Task: estimate the PBEsol ΔSCF on r2SCAN+rVV10 geometries result for a surface O atom (bonded to H and Si, and to In of the adsorbate; 0.1 Å above the adsorbate-free surface's top heavy atom) beside the adsorbed product of the step In-O-H* + Hf(NMe2)4 → In-O-Hf(NMe2)3* + HNMe2 (earlier: InMe3 binds at O-H and loses Me as CH4, then H2O replaces the grafted group's Me with OH, releasing CH4 (twice)) on α-cristobalite SiO$_{2}$(101) with 4.9 Q³ silanols/nm² (at a coverage of 0.61/nm²) (remark: its lab check passed, but had no case like this; the product may have lower forms).
Answer: binding energy E$_{b}$ of the oxygen 1s level with respect to the vacuum level of the surface without adsorbates (calibrated to one measured line) 539.03 eV and O 1s BE shift from the substrate signal 1.09 eV